{"compound": "triclinic SnTeS4", "space_group": "P-1", "system": "+1% biaxial strain in (100), no Poisson relaxation", "method": "r2SCAN+D3(BJ)", "hole mass (harmonic mean over directions) [m_e]": 0.939, "energy relative to the unstrained cell [meV/atom]": 0.706, "mean in-plane stress, positive in tension [GPa]": 0.475}
{"compound": "tetragonal lutetium tin telluride (Lu2SnTe)", "space_group": "I-42d", "method": "r²SCAN", "hole mass (harmonic mean over directions) [m_e]": 0.541}
{"compound": "triclinic Ge3H10Cl2N2O4", "space_group": "P-1", "method": "TASK", "remark": "doubtful", "hole mass (harmonic mean over directions) [m_e]": 6.521}
{"compound": "AcCd2BiO6", "space_group": "R3", "method": "r²SCAN", "remark": "doubtful", "hole mass (harmonic mean over directions) [m_e]": 2.586}